| formula | space group | method | theoretical density [g cm⁻³] | decomposition energy (negative if stable) [meV per atom] | cohesion energy [eV per atom] | N(EF) [per eV per atom] |
|---|---|---|---|---|---|---|
| orthorhombic ScGa2 | Imma | r2SCAN | 5.77 | -17 | 3.86 | 0.51 |
| cubic K2TaWO6 | Fm-3m | r2SCAN | 7.23 | 14 | 6.07 | 0.17 |